Calculated properties

r2SCAN + SOC predicts that InLiCs2Sb2 (space group Ibam, orthorhombic) has an energy separation of the spin-split valence bands of 0.00 meV, a spin-splitting parameter α of the valence band of 0.00 eV Å, a conduction-electron spin splitting of 0.00 meV and a conduction-band spin-splitting constant α of 0.00 eV Å.